- BuOH adsorbed on Ru(0001), with a full layer of H in fcc hollows, 0.99 intact molecules per nm²: r2SCAN+rVV10 shortest non-bonded adsorbate H to surface Ru distance 2.94 Å